First-principles data

- antipolar orthorhombic (Pbca) HfO2 with N on 1.56% of the anion sites and H on 1.56% of the anion sites, stress-free, Hf32O62NH cell: PBEsol (remark: not checked against measurements) energy relative to the polar orthorhombic Pca2_1 phase -15.5 meV per formula unit
- polar o-HfO2 with 6.25% of the cations replaced by Ca and 3.12% of the O sites left vacant as compensation, (001) film at 0% biaxial strain, one quasi-random Hf30Ca2O62 cell, uniform polarization reversal with oxygen crossing the cation planes, through Pbcm: r²SCAN (remark: the same calculation in r2SCAN+rVV10 missed its lab check; real films switch at far lower fields) intrinsic coercive field from max. dE/dP along the path, forward switching 20.0 MV/cm, ideal coercive field from the steepest point of the switching energy profile, backward 20.0 MV/cm